Calculated properties

compound	symmetry	system	functional	remark	result
antipolar orthorhombic ZrO2 (Pbca) with 3.12 cat.% Al, 3.12 cat.% Y and charge-compensating oxygen vacancies (1.56% of O sites)	-	zero stress, one Zr30AlYO63 special quasirandom structure (SQS)	LDA	not checked against measurements	E − E_Pca2_1 -13.9 meV per formula unit
reaction in water in which HF and H3O⁺ jointly split the Ge–N bond of a Ge(OH)3-NHGe(OH)3 cluster mimicking an oxidized germanium nitride surface	-	1 M pre-complexed etchant, +3 explicit H2O, associative route	ωB97M-V/SMD//B3LYP-D4	this method missed its lab check	Gibbs free energy barrier at 25 °C (largest rise from the reactants or any preceding minimum) 33.2 kJ mol⁻¹; common logarithm of the transition-state theory (TST) rate per bond per second with 1 molar pre-associated etchant at 25 °C 7.0
decomposition of adsorbed MoO2(NH) to adsorbed MoO2 and NH over the Mo/N-terminated (001) surface of β-Mo2N	-	-	harmonic transition-state theory on rev-vdW-DF2	this method missed its lab check on barriers	log10 of the forward rate constant in s⁻¹ at 200 °C 3.0; log10 of the forward rate constant in s⁻¹ at 300 °C 4.7; log10 of the forward rate constant in s⁻¹ at 400 °C 6.0; log10 kb (s⁻¹ per site, unit coverages) at 300 °C 0.9
Ru(CH3C(CH)CHC(CH2)CH3)* → Ru* + CH3C(CH)CHC(CH2)CH3* on Ru(10-15)	-	-	r2SCAN+rVV10//rev-vdW-DF2	the same calculation in rev-vdW-DF2 missed its lab check; the barrier may be far too high, as the path may not begin at the reactant's lowest pose	forward activation barrier from the adsorbed reactant 1.56 eV
loss of H⁺ from [FeCl(H2O)5]²⁺ to form [FeCl(OH)(H2O)4]⁺ in aqueous solution	-	-	LC-ωPBE-D3(BJ)/SMD//B3LYP-D4 with no outer waters and a literature proton hydration energy	the same calculation in ωB97M-V/SMD missed its lab check; the method's mean absolute error on like measurements is 4.1 log units	acid dissociation constant (pKa) at 25 °C -2.4
monoclinic HfO2	-	point defect Co_i, overall spin moment 1 μB when the defect charge is 0, 0 μB when it is -1	HISS	-	ΔQ (0/-1) 2.80 amu^½ Å; maximum atomic displacement between charge states 0 and -1 0.20 angstrom
MgO	Fm-3m	recoil event initiated on the oxygen sublattice, primary knock-on atom with 6 bonds to Mg, initial kinetic energy 27.1 eV, directed along [-0.73 -0.14 -1], 37° from head-on with a bonded neighbor, aimed 0.6 Å wide of the O atom 2.9 Å ahead, one 184-atom simulation at 0 K	PBEsol on r2SCAN geometries	not checked against measurements	stored defect energy after relaxation 9.31 eV
clean tungsten (110) surface	-	reaction Mo(PhEt)2 → C16H19Mo* + H* (by C-H scission; Mo(PhEt)2 = bis(ethylbenzene)molybdenum) at a full inhibitor layer of acetic acid (bound by AcOH → C2H3O2* + ½ H2; 7.4 per nm²), less one molecule per cell,, 1.48 nm² of surface per supercell	r2SCAN+rVV10	an unconfirmed saddle	reacting C···H separation at the transition state 1.71 angstrom; reacting H···W separation at the transition state 1.78 angstrom; reacting C···W separation at the transition state 2.51 angstrom
the gas-phase silylation Rh(hfac)(CO)2 + Si2H6 → Rh(SiH3)(CO)2 + SiH3OC(CF3)(CHC(CF3)(O))	-	hfac: hexafluoroacetylacetonate	transition-state theory with Eckart tunneling on ωB97M-V//ωB97X-D3(BJ)	not checked against measurements	log10 of the per-collision reaction probability at 100 °C in the high-pressure limit -16.4; log10 of the per-collision reaction probability at 200 °C in the high-pressure limit -14.1; log10 of the per-collision reaction probability at 300 °C in the high-pressure limit -12.6; log10 of the per-collision reaction probability at 400 °C in the high-pressure limit -11.6
Mo(110) with adsorbed CH3CH2I	-	-	detailed balance with unit sticking on r2SCAN+rVV10//rev-vdW-DF2	the same calculation in rev-vdW-DF2 missed its lab check on binding energies	log10(k_des/s⁻¹) at 200 °C 0.1; log10(k_des/s⁻¹) at 300 °C 2.8; log10(k_des/s⁻¹) at 400 °C 4.7
am-InGaZnO4	-	In atom (bonded to 5 O; 3.89 Å from the defect) at an O vacancy holding one H (charge -1; as H on metal; the missing O was bonded to 1 In, 1 Ga and 1 Zn; nearest metals In at 1.6 Å, Ga at 1.7 Å, Zn at 2.5 Å, Zn at 2.7 Å and Ga at 3.7 Å)	r2SCAN	such values missed their lab check, which had only other elements; a learned potential made the glass; metals trap two of the electrons, and in HSE06 such forms are almost never as stable as charge +1	quadrupole coupling constant C_Q of ¹¹⁵In -162 MHz; quadrupolar asymmetry parameter ηQ 0.62
gas-phase electron-impact dissociative ionization Rh(NH2)(OAc)2 + e⁻ → NH2⁺ + Rh(OAc)2 + 2e⁻	-	-	ωB97M-V//ωB97X-D3(BJ)	not checked against measurements	thermochemical threshold at 0 K 12.84 eV
rock salt TiN	-	point defect Au_Ti	RPBE	not checked against measurements	algebraically smallest eigenvalue of Pij, the elastic dipole tensor (positive if the crystal expands) 13.6 eV; intermediate principal elastic dipole component (sign convention: positive = expansive) 13.6 eV; highest principal component of the elastic dipole tensor, P_max (positive for expansion of the host) 14.1 eV
(2×1)-reconstructed Si(100) surface with one Si–OH and one Si–H per dimer, all Si–OH on the same side of the row	-	C atom (in C3H7O; bonded to H, O and 2 C) of reacted acetone (turned into C3H7O (with H from the slab, on Si)), θ = 0.85 nm⁻²	PBEsol ΔSCF on r2SCAN+rVV10 geometries	other products may be lower	C 1s core-level binding energy (CLBE, from the surface's pre-adsorption vacuum level, aligned to one measured peak) 290.62 eV
baddeleyite (ZrO2)	-	Vac_O–Vac_Zr complex, charge -3, spin 1/2, on the O site with 3 Zr at a mean 2.09 Å, about C1 symmetry, nucleus: Zr with 7 O at 2.06 to 2.28 Å, 3.39 Å from the atom with the most spin	r2SCAN on HSE06 geometries	not checked against measurements	quadrupole interaction constant eQV_zz/h for zirconium-91 -25.6 MHz
β-Si3N4(0001), surface coverage 6.0 NH2 nm⁻² and 6.0 NH nm⁻²	-	reaction N-H* + SiH3(NSi2H6) → N-SiH2(NSi2H6)* + H2 (first ligand exchange), slab model with a 1.50 nm² lateral cell	ωB97M-V//r2SCAN+rVV10 with a CCSD(T) cluster correction	not checked against measurements	E_ads of the unreacted molecule (negative = bound) -0.54 eV; reaction energy from separated reactants to separated products -0.81 eV; reaction energy excluding product desorption (separated reactants to adsorbed products) -0.75 eV